Compound, Space group, System, measured, Theory, Calculated smallest direct gap [eV]
In4Ga4SSe7, P3m1, at 4 GPa, -, HSE06@PBE, 1.304
SrMgS2, P4/mmm, -, -, PBE0@PBE, 3.223
Ba2HfZrO6, P4/mmm, -2.4% biaxial strain in the (110) plane, -, HSE06@PBE, 5.203
In2GaAl5N8, P3m1, +1.6% biaxial strain in the (0001) plane, -, HSE06@PBE, 2.069
Al5PAs2Sb2, Cm, -, -, mBJ, 1.540
AlBNP, P3m1, -, -, GW (G₀W₀@PBEsol), 2.333
Al4PAs3, R3m, -3% biaxial strain in the (0001) plane, -, PBE0, 3.572
PbZnTe2, P-6m2, -, -, HSE, 1.111
Cs4BiNbI12, R-3m, -, -, HSE06@PBE, 1.396
Sb2SSeI2, Pmn21, "-3% biaxial strain in the (001) plane, other dimensions held", -, PBEsol+D3(BJ), 1.397
chalcopyrite CdSiAs2, I-42d, +1.5% biaxial strain in the (001) plane, "unstrained CdSiAs2 (chalcopyrite, I-42d): band gap = 1.6 eV (298 K)", GGA-PBE, 0.247
KNaNb2O6, R3, -, -, GGA-PBE, 4.038